4H-SiC, substitutional Rh impurity at the Si site (Rh_{Si}), Wyckoff 2b site, 4-fold coordinated by C, mean neighbour distance 1.89 Å by DD-RSH-CAM -> shortest Rh–C separation, defect charge +1 1.95 Å, Rh off-site displacement, q = +1 0.02 Å, shortest Rh–C separation, defect charge 0 1.98 Å, Rh off-site displacement, q = 0 0.02 Å, shortest Rh–C separation, defect charge -1 2.00 Å, Rh off-site displacement, q = -1 0.02 Å